We ran HSE06 hybrid DFT on monoclinic K2LiBO3 [C2] and found that its theoretical E_gap is 5.52 eV.
We ran r2SCAN+rVV10 on tetragonal CsKLi2Te2 [P4mm] and found that its theoretical E_gap is 2.68 eV.
When Zr2O [P-3m1] is calculated with HSE06 hybrid DFT, the theoretical E_gap is 0.00 eV.
We ran HSE06 hybrid DFT on Fr2FeF6 [I4/mmm] and found that its theoretical E_gap is 2.14 eV.
When tetragonal V5Fe3 [P4/mmm] is calculated with r2SCAN meta-GGA, the theoretical E_gap is 0.00 eV.
We ran HSE06 hybrid DFT on triclinic RbOsH2Br8 [P-1] and found that its theoretical E_gap is 1.61 eV.
We ran HSE06 hybrid DFT on orthorhombic GeB4O7 [Pmn21] and found that its theoretical E_gap is 5.61 eV.
We ran GW (G₀W₀@r2SCAN) on wurtzite-derived Mg2SbN3 and found that its theoretical E_gap is 3.08 eV.
We ran HSE06 hybrid DFT on monoclinic US2Br2 [C2/m] and found that its theoretical E_gap is 2.66 eV.
When rhombohedral KCrO2 [R-3m] is calculated with HSE06 hybrid DFT, the theoretical E_gap is 4.56 eV.
We ran r2SCAN meta-GGA on monoclinic Li3Sn2 [P21/m] and found that its theoretical E_gap is 0.00 eV.
When monoclinic Na3LaTi2Nb2O12 [C2] is calculated with HSE06 hybrid DFT, the theoretical E_gap is 3.65 eV.